First-principles data

At the HSE06 on r2SCAN geometries level, a Zn atom (bonded to 4 O; 3.71 Å from the defect) at an O vacancy (charge 0; the missing O was bonded to 2 In and 1 Zn; nearest metals Zn at 1.7 Å, In at 1.8 Å, In at 2.3 Å, Ga at 3.2 Å and Ga at 3.2 Å) in amorphous InGaZnO4 quenched at 270 K/ps (remark: such values missed their lab check; a learned potential made the glass) shows a ⁶⁷Zn NMR quadrupolar coupling parameter C_Q of 24.6 MHz.